r2SCAN run on orthorhombic Ti6Ir5Cu (Immm) finished: calculated band gap = 0.00 eV
HSE06 run on low-temperature lawsonite CaAl2Si2O7(OH)2·H2O (Pna21) finished: calculated band gap = 7.13 eV
HSE06 run on hexagonal TbYH2I4 (P-6m2) (remark: 4f levels left out) finished: calculated band gap = 3.62 eV
HSE06 run on tetragonal Tl2SrCu2F7 (I4/mmm) finished: calculated band gap = 0.28 eV
HSE06 run on Zn4OF6 (P63mc) finished: calculated band gap = 4.43 eV
r2SCAN run on Hf3Nb3Ru10B4 (Amm2) finished: calculated band gap = 0.00 eV
r2SCAN run on monoclinic Ba8AgAu2 (C2/m) finished: calculated band gap = 0.00 eV
HSE06 run on monoclinic Sc2SnSe4 (C2/m) finished: calculated band gap = 0.62 eV
r²SCAN+U+rVV10 run on CuBr2·4H2O (P21/c) finished: calculated band gap = 1.56 eV
HSE06 run on monoclinic CaPdGeO5 (C2/c) finished: calculated band gap = 1.74 eV
HSE06 run on triclinic V4O5F7 (P1) finished: calculated band gap = 2.68 eV
r²SCAN+rVV10 run on monoclinic PaOI (C2/m) finished: calculated band gap = 0.00 eV
HSE06 run on monoclinic Ba2AgPuO6 (C2/m) finished: calculated band gap = 2.30 eV
HSE06 run on SnN2Se2 (C2/m) finished: calculated band gap = 1.44 eV
HSE06 run on triclinic Rb4TiO4 (P-1) finished: calculated band gap = 4.31 eV
HSE06 run on monoclinic Ba8In8O19 (Cm) finished: calculated band gap = 2.51 eV
HSE06 run on CsBiMgI6 (P312) finished: calculated band gap = 3.65 eV
HSE06 run on Cs2Pm2HfTe6 (C2/m) (remark: 4f levels left out) finished: calculated band gap = 1.51 eV
HSE06 run on triclinic C9H13N5O3 (P-1) finished: calculated band gap = 4.19 eV
HSE06 run on trigonal Rb3Mn2InCl9 (P-3m1) finished: calculated band gap = 0.29 eV
r2SCAN run on tetragonal Ba2NiZn4 (I4/mmm) finished: calculated band gap = 0.00 eV
HSE06 run on orthorhombic MnTa3Se8 (Imm2) finished: calculated band gap = 0.00 eV
HSE06 run on PbO (Cmce) finished: calculated band gap = 2.55 eV; vs lab value: PbO (phase not stated): band gap 2.0 eV (indirect)
HSE06 run on trigonal CsAgIrCl6 (P312) finished: calculated band gap = 0.40 eV